Calculated properties

With DD-RSH-CAM, we obtain for the O_i defect in galena (PbS) (Fm-3m) a distance from the O atom to its nearest neighbour, S (charge 0) of 1.61 Å and a distance from the O atom to its nearest neighbour, Pb (charge -2) of 2.28 Å.